Simulation summary

| Formula | System | Functional | Remark | Result |
|---|---|---|---|---|
| isolated system of one neutral helium atom and one neutral sodium atom | lowest-energy state found, classical scattering from the repulsive branch, as a function of c.m. collision energy | scalar-relativistic ωB97M-V | not checked against measurements | diffusion cross-section Q⁽¹⁾ at E = 100 eV 0.972 Å²; diffusion cross-section Q⁽¹⁾ at E = 300 eV 0.355 Å²; diffusion cross-section Q⁽¹⁾ at E = 1000 eV 0.111 Å²; diffusion cross-section Q⁽¹⁾ at E = 3000 eV 0.0312 Å² |
| an isolated pair of neutral Cl and Ga atoms | lowest electronic state found, classical scattering by the repulsive part of the potential, by centre-of-mass energy | scalar-relativistic Hartree-Fock | not checked against measurements | diffusion cross-section Q⁽¹⁾ at E = 100 eV 3.41 Å²; diffusion cross-section Q⁽¹⁾ at E = 300 eV 1.95 Å²; diffusion cross-section Q⁽¹⁾ at E = 1000 eV 1.01 Å²; diffusion cross-section Q⁽¹⁾ at E = 3000 eV 0.483 Å² |
| an isolated pair of neutral Co and Au atoms | lowest electronic state found, classical scattering by the repulsive part of the potential, by centre-of-mass energy | scalar-relativistic MP2 | not checked against measurements; less sure, as one determinant describes the pair poorly | diffusion cross-section Q⁽¹⁾ at E = 100 eV 4.39 Å² |
| isolated system of one neutral carbon atom and one neutral iridium atom | lowest-energy state found, classical scattering from the repulsive branch, as a function of c.m. collision energy | scalar-relativistic CCSD(T) | not checked against measurements | diffusion cross-section Q⁽¹⁾ at E = 100 eV 2.54 Å²; diffusion cross-section Q⁽¹⁾ at E = 300 eV 1.60 Å²; diffusion cross-section Q⁽¹⁾ at E = 1000 eV 0.812 Å²; diffusion cross-section Q⁽¹⁾ at E = 3000 eV 0.381 Å² |